Calculated properties

When the Hf4CN3 (010) surface in C2/m (8.0 Å film) is calculated with r2SCAN, the mean distance to the closest neighbouring atom is 2.170 Å, the slab thickness d between the centres of the outermost atoms is 6.428 Å and the min. internuclear distance is 2.093 Å.

We ran PBE on the AgNiAl (110) surface in I4mm (6.4 Å film) and found that its mean distance to the closest neighbouring atom is 2.495 Å, its slab thickness d between the centres of the outermost atoms is 4.367 Å and its min. internuclear distance is 2.319 Å.